DFT results

compound  system  functional  remark  result
otherwise H-terminated Si(001)-(2×1)  reaction GeH3SiH3(g) → GeH2SiH3* + H* (dissociative adsorption) at the two atoms of one dimer (bare Si and bare Si), 2.36 nm² cell  RPBE//r²SCAN+rVV10  not checked against measurements  E(pre-reaction complex) − E(surface) − E(gas-phase reactant) 0.08 eV; ΔE<sub>rxn</sub> (separated reactants → product) -1.78 eV
I-terminated Ge(100)-(2×1), one I per dimer atom  etch step (*Ge)2(*GeI)GeI + HF(g) → (*Ge)2(*GeI)GeF + HI(g) (HF replacing I), 1.28 nm² cell  HSE06-D3(BJ)//r²SCAN+rVV10  not checked against measurements  E<sub>ads</sub> of the reactant prior to reaction (more negative = stronger binding) -0.19 eV; reaction energy from the separated reactants to the separated products 0.81 eV; energy of the adsorbed products relative to the separated reactants, before desorption 0.40 eV; E<sub>des</sub>(product) 0.41 eV
β-Si<sub>3</sub>N<sub>4</sub>(0001) functionalized with 6.0 NH<sub>2</sub> and 6.0 NH per square nanometer  reaction N-InMe(NH2)* + NH3 → N-In(NH2)2* + CH4 (co-reactant's ligand exchange; following N-H* + InMe3 → N-InMe2* + CH4 and then N-InMe2* + NH3 → N-InMe(NH2)* + CH4; the grafted In is bonded to one N and two NH2 of the surface), 1.50 nm² cell  RPBE//r²SCAN+rVV10  not checked against measurements  E(pre-reaction complex) − E(surface) − E(gas-phase reactant) -0.09 eV; reaction energy from separated reactants to separated products -0.44 eV; energy of reaction with all products still adsorbed, relative to the isolated reactants -0.40 eV; ΔE<sub>des</sub> (gaseous product) -0.04 eV
α-cristobalite SiO2(101) with 4.9 single silanols per nm²  reaction O-Si(NMe2)3* + NH3 → O-Si(NH2)(NMe2)2* + HNMe2 (co-reactant's ligand exchange; following O-H* + Si(NMe2)4 → O-Si(NMe2)3* + HNMe2; the grafted Si is bonded to one O of the surface), 1.63 nm² cell  RPBE//r²SCAN+rVV10  not checked against measurements  E(pre-reaction complex) − E(surface) − E(gas-phase reactant) -0.31 eV; reaction energy from separated reactants to separated products -0.54 eV; reaction energy from separated reactants to separated products at the most favorable site found -0.59 eV; energy of reaction with all products still adsorbed, relative to the isolated reactants -0.49 eV; ΔE<sub>des</sub> (gaseous product) -0.05 eV